LAK on r2SCAN geometries predicts that an H atom (neighbours Ga at 1.56 Å (which has 3 O), Ga at 2.08 Å (4 O); nearest O at 2.39 and 2.51 Å) at an O vacancy with one H 3.0 Å away (charge +1; as H on metal; the missing O was bonded to 2 In and 2 Ga; the metals nearest to the vacant site are In at 2.2 Å, Ga at 2.4 Å, Ga at 2.4 Å, In at 2.8 Å and Ga at 3.4 Å) in amorphous In-Ga oxide (In:Ga = 1:1) (remark: such values missed their lab check, which had only other elements; a learned potential made the glass) has an electric quadrupole coupling constant C_Q of the ²H nucleus of 0.080 MHz and an electric field gradient asymmetry parameter of 0.20.
r2SCAN ΔSCF predicts that an In atom (with a share of the trapped electrons; neighbours O at 2.11, 2.11, 2.26 and 2.42 Å; nearest metal Ga at 2.74 Å; 1.66 Å from the defect) at an O vacancy with one H 3.6 Å away (charge -1; as H on metal; the missing O was bonded to 3 In and 1 Ga; the metals nearest to the vacant site are Ga at 1.3 Å, In at 1.7 Å, In at 2.6 Å, In at 2.6 Å and In at 3.7 Å) in amorphous In-Ga-O with In:Ga = 3:1 (remark: not checked against measurements; a learned potential made the glass; metals trap two of the electrons, and in HSE06 such forms are almost never as stable as charge +1; without the cell's charged background, about 0.2 eV higher per unit of positive charge) has a core-electron binding energy shift ΔCEBE of In 3d from the In mean in the defect-free film of -0.63 eV.
HSE06 on r2SCAN+rVV10 geometries predicts that bilayer WGe2N4 in the parallel AbBcBbA BcCaCcB configuration (stacking sequence read from the bottom up, capital letters denote anions) (remark: not checked against measurements) has a difference in mean electrostatic potential at the atomic sites (upper layer minus lower) of 119.1 mV.
HSE06 on r2SCAN+rVV10 geometries gives Ca/Sn co-substituted GaN in the layered hexagonal phase, kept flat, with cation-site fractions of 4.17% and 4.17%, respectively (0 GPa, Ga44Ca2Sn2N48 quasirandom supercell, single configuration) (remark: this method missed its lab check) a computed band gap (counting any defect levels) of 2.44 eV.
harmonic transition-state theory on RPBE//rev-vdW-DF2 predicts that the reaction IrCp(CO)2* → Ir(cyclo[CCHCHCHCH])(CO)2* + H* on Al/Ir-terminated IrAl(110) (remark: an adsorbate's ring lies on the surface, and has nearly left its metal) has a log10 of the site-normalized backward rate constant in s⁻¹ at unit coverages, 300 °C of 3.3.
HSE06-D3(BJ)//r2SCAN+rVV10 gives the etch step (*Ge)2(*GeCl)GeCl + Cl2(g) → (*Ge)(*GeCl)GeCl2 + *GeCl (Cl2 breaking the Ge-Ge back bond) on Ge(100)-(2×1), with one Cl on each dimer atom (1.28 nm² cell) (remark: r2SCAN+rVV10 missed its lab check on barriers; a lower path may exist; its electronic state is in doubt) an activation energy E_a, referenced to the adsorbed state of 1.65 eV, an apparent activation barrier relative to the separated reactants of 1.45 eV, a reverse barrier of 2.85 eV and an overall activation barrier (maximum energy increase from any state to a subsequent one) of 1.65 eV.
RPBE + transition-state theory with a kT/h prefactor predicts that a •N≡Ga3 center near the interface of Al2O3 on GaN(0001) (1.0 Å into the GaN from interface 2, the N face, (000-1), of GaN against Al2O3, total charge 0, reaction: N-H + H′2 → N-H′ + HH′) (remark: one path at one site in one model; not checked against measurements) has a log10(k_f/s⁻¹) with zero-point energy correction at 125 °C of -22.5, a log10(k_f/s⁻¹) with zero-point energy correction at 400 °C of -7.8, a log10 of the backward rate constant in s⁻¹, including ZPE correction, at 125 °C of -22.4 and a log10 of the backward rate constant in s⁻¹, including ZPE correction, at 400 °C of -7.8.
r2SCAN predicts that polar orthorhombic (Pca21) ZrO2 ((011) film at -2% biaxial strain, lowest unconstrained path found for polarization reversal in 32 formula units) (remark: not checked against measurements; the path passes a structure below both polar states) has a polarization switching barrier of 20.8 meV per formula unit.
rev-vdW-DF2 gives CH3N(CH2)CH2CH2N(CH3)CH3 on Al/Co-terminated CoAl(110) with 4.4 preadsorbed AlCl per nm² (simulation cell of 0.91 nm² in the surface plane) (remark: this method missed its lab check on clean surfaces) an E_form (ref. CH4(g), NH3(g), H2(g)) of 4.94 eV and a ΔE_ads relative to the clean surface (positive = weaker adsorption) of 0.24 eV.
LAK on r2SCAN geometries gives an O atom (bonded to 3 In and 1 Zn; 2.40 Å from the defect) at interstitial H (charge -1; as H on metal; nearest metals In at 1.8 Å, In at 2.0 Å, Zn at 2.5 Å, Zn at 2.7 Å and In at 2.9 Å) in amorphous In-Ga-Zn oxide (In:Ga:Zn = 5:1:3) (remark: such values missed their lab check; a learned potential made the glass; usually not the lowest form at this charge) an electric quadrupole coupling constant C_Q of the O-17 nucleus of -2.64 MHz.
r2SCAN predicts that substitutional Cl on the O site in amorphous In-Ga-O (In:Ga = 1:5) (on a threefold-coordinated O site with Ga (1.87, 1.89 Å) and In (2.13 Å) neighbors in the pristine host) (remark: a learned potential made the glass; not checked against measurements; one site in one model; includes a lasting rearrangement of the glass) has a Fermi level, counted upwards from the conduction band minimum, at which the ion takes two electrons and parts into a neutral O vacancy and a distant ion (charge +1) of 0.55 eV.
r2SCAN+rVV10 predicts that a Si atom (bonded to H and 3 C) of intact adsorbed SiHMe3 on bare cubic TaN(100), distorted (coverage 0.65 per nm²) (remark: the thin slab distorts; the surface is metastable, as it has a lower form; at best metastable, as a reacted form is lower) has a Si-H bond distance of 1.51 angstrom, a Si-C bond distance of 1.86 angstrom and a height relative to the topmost heavy atom of the surface before adsorption of 2.6 angstrom.
binary-encounter-Bethe (BEB) theory on G0W0 levels//ωB97X-D3(BJ) gives gaseous MoO2Cl2(OMe2) (name: dichloro(dimethyl ether)dioxomolybdenum) (remark: not checked against measurements) a total cross section for ionization by electron impact at 12 eV of 0.134 Å², a total cross section for ionization by electron impact at 15 eV of 2.05 Å², a total cross section for ionization by electron impact at 20 eV of 6.74 Å², a total cross section for ionization by electron impact at 30 eV of 13.6 Å², a total cross section for ionization by electron impact at 50 eV of 19.7 Å² and a total cross section for ionization by electron impact at 70 eV of 21.4 Å².
r2SCAN predicts that an O atom (bonded to 1 In and 2 Ga; 3.55 Å from the defect) at an O vacancy with one H 2.7 Å away (charge -1; as H on metal; the missing O was bonded to 1 In and 2 Zn; the metals nearest to the vacant site are Zn at 1.2 Å, Zn at 1.8 Å, In at 2.3 Å, Ga at 2.9 Å and Ga at 2.9 Å) in amorphous InGaZnO4 (remark: not checked against measurements; a learned potential made the glass; metals trap two of the electrons, and in HSE06 such forms are almost never as stable as charge +1; without the cell's charged background, about 0.2 eV higher per unit of positive charge; with the core hole its sign may differ) has an initial-state O 1s core-level shift (CLS) from the mean O binding energy in the defect-free film of 0.15 eV and a defect-induced initial-state shift in the O 1s binding energy of the same atom of -0.02 eV.
optB88-vdW//rev-vdW-DF2 predicts that CH2 adsorbed on the (0001) surface of ruthenium precovered with 1.3 dmpd per nm² (1.59 nm² cell, dmpd: 2,4-dimethylpentadienyl) (remark: the same calculation in rev-vdW-DF2 missed its lab check on clean surfaces; the clean surface's cell may differ in width) has a ΔE_ads relative to the clean surface (positive = weaker adsorption) of 0.00 eV.
HSE06 predicts that interstitial hydrogen near the interface of a HfO2 layer on In-terminated InAs(001) (6.2 Å into the InAs from interface 1, the upper cation-terminated (001) face of InAs against HfO2, bonded to 1 As at charge +1, bonded to 1 In at charge -1) (remark: one site in one model; shallow levels aren't counted) has a defect charge q stable over the whole InAs bandgap of 1 e.
r2SCAN predicts that Mg at an Ti site in a-TiSi (mean value over the sites sampled) (remark: not checked against measurements; a learned potential made the glass; sites were chosen for an easy hop of the host's atom) has an attractive interaction energy with a neighbouring Ti vacancy (negative if repulsive) of 0.07 eV.
PBEsol on HSE06 geometries gives the scandium-titanium pair (Sc(Al)–Ti(Al)) in AlN (charge 0, spin 1/2, about Cs symmetry, nucleus: Al with 4 N at 1.88 to 1.91 Å, 2.98 Å from the atom with the most spin, mean of 2 alike) (remark: the isotropic part lacks core polarization) an a_iso(²⁷Al) of 3.65 MHz and a ²⁷Al dipolar hyperfine coupling b (A_∥ = a_iso + 2b) of 0.49 MHz.
rev-vdW-DF2 on r2SCAN+rVV10 geometries gives one B atom on free-standing monolayer h-BN with a vacancy cluster of one N and its three nearest neighbours (remark: barely checked against measurements) a binding energy at the most stable site (relative to the free atom, positive if bound) of 10.11 eV and a change in adsorption energy from the pristine sheet to the deepest site, negative if more strongly bound of -9.45 eV.
rev-vdW-DF2//r2SCAN+rVV10 predicts that the reaction Cl(g) → Cl(surface) on rhodium (111) surface, bare before adsorption, with 1.3 × 10¹⁴ Cl atoms/cm² adsorbed (lateral cell area of 0.75 nm²) (remark: r2SCAN+rVV10 missed its lab check; its electronic state is in doubt; r2SCAN+rVV10's magnetism here may be an artefact) has a mean ΔE_rxn from zero up to this coverage of -3.59 eV.
ωB97X-D3(BJ) gives the metathesis reaction GaH2(C2H5) + SiH4 → GaH3 + SiH3CH2CH3 in the gas phase a Ga–C bond distance (reacting bond, first reactant) of 1.97 angstrom, a Mayer bond order in reactant 1 of the Ga–C bond involved in the reaction of 1.01, a Hirshfeld atomic charge on gallium in reactant 1 of 0.42 e, a reacting Si-H bond distance in reactant 2 of 1.48 angstrom, a BO_Mayer(Si–H) of the reacting bond in reactant 2 of 0.96 and a Hirshfeld partial charge on the Si atom of the second reactant of 0.29 e.
RPBE ΔSCF on r2SCAN+rVV10 geometries predicts that a surface Cu atom (bonded to H and 11 Cu; 1.0 Å below the adsorbate-free surface's top heavy atom) beside the adsorbed product of the step N2H4 → NHNH2* + H* (N2H4 dissociates at a bond to H) on bare Cu(110) (coverage 0.93 per nm²) (remark: the product may have lower forms) has a Cu 2p3/2 core-level binding energy (CLBE, Fermi-level reference, aligned to one measured peak) of 932.73 eV and a ΔBE(Cu 2p3/2) vs. the substrate peak of -0.08 eV.
rev-vdW-DF2 predicts that CH3C(CH)(CH2)NH2 adsorbed on Pt(111) has a net atoms-in-molecules (AIM) charge of the adsorbate of 0.10 e, an adsorption-induced work function shift Δφ for a surface area of 1.29 nm² per adsorbate of -1.20 eV and an ω_max of the adsorbate (harmonic) of 3375 cm^-1.
HSE06 predicts that wurtzite-structure ZnS with 4.17% of its cation sites occupied by Cd (zero stress, one Zn46Cd2S48 special quasirandom structure (SQS), single-domain) (remark: not checked against measurements) has a piezoelectric coefficient d33 of 2.0 pm/V, a piezoelectric coefficient d31 of -1.3 pm/V, a piezoelectric coefficient d15 of -3.5 pm/V and a d33,f piezo coefficient of a clamped thin film (c-axis direction) of 1.20 pm/V.
r2SCAN gives O diffusion along the Σ5 (001) twist grain boundary in bcc W (remark: this method missed its lab check) an O interstitial migration barrier along [310] of 1.02 eV and an O interstitial migration barrier along [-130] of 1.02 eV.
r2SCAN+rVV10 gives one CO2 molecule in As2Se3 (amorphous) (guest stationary in the most stable position of one cell, its centre 2.81 Å from the nearest atom of the empty glass, nearest guest–host pair O–As at 3.11 Å) (remark: a learned potential made the glass) a net Bader charge on the molecule of -0.08 e, a longest molecular bond length of 1.169 angstrom, a maximum atomic displacement of the glass of 0.33 angstrom and a strain energy stored in the glass of 0.10 eV.
ωB97M-V//PBE0-D3(BJ) gives the gas-phase reaction CH2CCHNCH2 → CH2NCHCCH + H (remark: not checked against measurements) a molar reaction enthalpy at 298 K of 353.9 kJ mol⁻¹.
r2SCAN with semicore states gives an O atom (bonded to 4 In at 2.10 to 2.35 Å) in amorphous In-Zn-O with In:Zn = 2:1 (undefected host, quenched structure no. 6) (remark: such values missed their lab check; a learned potential made the glass) an electric quadrupole coupling constant C_Q of the O-17 nucleus of 3.16 MHz.
G0W0@ωB97X-D3(BJ)//ωB97X-D3(BJ) gives gaseous OsOCl3 (name: trichlorooxoosmium) (remark: not checked against measurements) an ionisation energy of occupied level 19, counted from the highest, degenerate levels grouped of 30.5 eV.
HSE06 gives a vanadium dopant on a silicon site adjacent to a vacant carbon site in 4H-CSi (ground-state configuration in each charge state) (remark: the spin is unsure; not checked against measurements) a Fermi level above E_V at which the stable charge state changes between +1 and 0, for a hydrostatic volume change of -1.5% of 1.512 eV, a Fermi level above E_V at which the stable charge state changes between +1 and 0, for a hydrostatic volume change of +1.5% of 1.560 eV, a Fermi level above E_V at which the stable charge state changes between +1 and 0, with -2% biaxial strain in the (001) plane of 1.568 eV, a Fermi level above E_V at which the stable charge state changes between +1 and 0, with +2% biaxial strain in the (001) plane of 1.364 eV, a (+1/0) charge transition level above the VBM at -1% strain under uniaxial stress along [100], most favorable defect orientation of 1.417 eV and a (+1/0) charge transition level above the VBM at +1% strain under uniaxial stress along [100], most favorable defect orientation of 1.435 eV.
RPBE predicts that Bi at the Σ3 (111)[1-10] symmetric tilt grain boundary in bcc Mo (one solute atom per 0.69 nm²) (remark: only its sign in r2SCAN was checked against measurements) has a Rice-Wang embrittlement energy per solute atom, signed negative for embrittlers and positive for cohesion enhancers, solute not redistributed after cleavage of -2.60 eV.
optB86b-vdW on r2SCAN geometries gives an indium dopant on a silicon site (In(Si)) in Si2Ti [#63] (lowest of the nonequivalent sites, elemental-reference or zero-vacancy-energy bounds for the rich limits, equilibrium with other compounds disregarded) (remark: not checked against measurements) an In impurity formation energy in the Ti-rich limit, referenced to bulk In of 0.47 eV and an In impurity formation energy in the Si-rich limit, referenced to bulk In of 1.31 eV.